Simulation summary

With r2SCAN meta-GGA, we obtain for rhombohedral PdPt2NiSc4 in R-3m, no. 166 a lattice parameter along the a axis of 4.609 Å, a c of 22.58 Å, a D_calc of 8.814 g/cm3 and a mean nearest-neighbour distance of 2.779 Å. With DFT (PBEsol), we obtain for monoclinic TaLaSr2O6 in C2/m, no. 12 (-1% biaxial strain in the (001) plane) a directionally averaged hole effective mass (harmonic mean) of 3.039 m_0, a strain energy per atom of 1.714 meV/atom and an average in-plane stress (tensile positive) of -1.723 GPa.